Simulation summary

Pb4CdTeS4 (Immm) by MACE-MPA-0 (machine-learned potential) (remark: doubtful: the cell and its end members may not have kept one structure) -> Pb4CdTe5–Pb4CdS5 mixing energy (Immm endmembers as reference) 28.86 meV/atom
Pb4CdTe2S3 (Immm) by HSE06 (remark: doubtful: the cell and its end members may not have kept one structure) -> Pb4CdTe5–Pb4CdS5 mixing energy (Immm endmembers as reference) 39.14 meV/atom